amorphous HfO2 with 6.7 OH per nm², reaction O-H* + MoF6 → O-MoF5* + HF (with that O pulled off the surface), 1.19 nm² cell, gas at 10 Pa | transition-state theory on HSE06-D3(BJ)//r2SCAN+rVV10 (remark: r2SCAN+rVV10 missed its lab check on sticking probabilities; a higher saddle may lie on the way; a lower path may exist; includes a rearrangement of the surface; one patch of a glass that a learned potential made; other bonds change too; with estimated vibrations) | kB T² d ln k/dT for the reaction from the adsorbed state at 250 °C 0.80 eV | log10 of the forward rate constant from the adsorbed state (s⁻¹) at 250 °C 4.7
Si(100)-(2×1), with one H on each dimer atom, reaction H2 → H* + H* (opening one of the surface's Si-Si bonds), 1.18 nm² cell, gas at 10 Pa | transition-state theory on HSE06-D3(BJ)//r2SCAN+rVV10 (remark: r2SCAN+rVV10 missed its lab check on barriers) | kB T² d ln k/dT for the reaction from the adsorbed state at 250 °C 2.45 eV | log10 of the forward rate constant from the adsorbed state (s⁻¹) at 250 °C -13.0 | log10 of the reverse rate constant in s⁻¹ at 250 °C -11.9 | log10 of the reaction probability per surface collision at 250 °C -25.5